First-principles data

We ran DFT-r2SCAN on the (10$\bar{1}$0) surface plane of ordered Ta$_{0.5}$Nb$_{0.5}$N (P$\bar{6}$2m, no. 189) (10.3 Å thick film) and found that its avg. NN distance r$_{NN}$ is 2.161 angstrom, its film thickness (nucleus to nucleus) is 8.720 angstrom and its shortest nearest-neighbor distance is 2.035 angstrom.

When the (010) surface plane of SnAgYTe$_{3}$ (P2$_{1}$/m, no. 11) (8.5 Å thick film) is calculated with DFT-HSE06, the avg. NN distance r$_{NN}$ is 2.880 angstrom, the film thickness (nucleus to nucleus) is 7.597 angstrom and the shortest nearest-neighbor distance is 2.753 angstrom.

We ran DFT-r2SCAN on the (10-10) surface of Pt (P63/mmc) (9.5 Å film) and found that its avg. NN distance r$_{NN}$ is 2.709 angstrom, its film thickness (nucleus to nucleus) is 7.090 angstrom and its shortest nearest-neighbor distance is 2.709 angstrom.

When the (10-11) surface of Ta7V6 (R-3m) (12.9 Å film) is calculated with DFT-r2SCAN, the avg. NN distance r$_{NN}$ is 2.598 angstrom, the film thickness (nucleus to nucleus) is 12.18 angstrom and the shortest nearest-neighbor distance is 2.196 angstrom.